KDy(C$_{2}$O$_{4}$)(SO$_{4}$)·H$_{2}$O (P2$_{1}$/c, #14) by r²SCAN+rVV10 => 2p orbital population per C atom (occupied states) 1.8, centroid of the occupied C 2p PDOS (E$_{VBM}$ = 0) -6.51 eV, 3p orbital population per S atom (occupied states) 1.2, centroid of the occupied S 3p PDOS (E$_{VBM}$ = 0) -5.88 eV, 2p orbital population per O atom (occupied states) 4.8, centroid of the occupied O 2p PDOS (E$_{VBM}$ = 0) -3.08 eV
La2YPd4Sn3 (P-4m2) by DFT (r2SCAN) => bare conduction-electron plasma energy E$_{p}$ 3.09 eV, minimum unscreened plasma energy over polarizations 2.03 eV, lowest plasmon energy 12.42 eV, plasmonic FOM (−Re ε/Im ε) at 633 nm 0.16, fraction of incident sunlight absorbed by an opaque specimen 47 %, luminous transmittance of a 10 nm thick film 37 %
Ta$_{2}$WGa$_{2}$ (P4/mbm, #127) by DFT (r2SCAN) => average QTAIM atomic volume of Ta 15.0 Å3, average QTAIM atomic volume of W 19.3 Å3, average QTAIM atomic volume of Ga 15.1 Å3
C$_{8}$H$_{10}$N$_{4}$NiO$_{6}$ (P2$_{1}$/c, #14) by r²SCAN+rVV10 shifted to the HSE06 gap => absorption threshold for vertical transitions at α = 1 μm⁻¹ 5.51 eV, calculated absorption onset relative to the band gap 0.45 eV, absorption threshold for vertical transitions at α = 10 μm⁻¹ 5.64 eV, optical absorption coefficient for vertical transitions at a wavelength of 589 nm 0.00 per μm, ideal solar conversion efficiency of a 0.5 micron thick PV cell without phonon-assisted absorption 0.0 %